{"compound": "orthorhombic CsIn₂", "space_group": "Imma", "method": "r2SCAN", "remark": "without LO-TO splitting", "ω_max(Γ) [cm⁻¹]": 106}